First-principles data

| Formula | Symmetry | Functional | Result |
|---|---|---|---|
| NaCl-type lanthanum mononitride | - | r2SCAN+rVV10 | shear modulus 74 GPa; elastic modulus (E) 187 GPa |
| BiAl2S4(110) | P4/nnc | r2SCAN+rVV10 | γ_surf 0.47 J m-2 |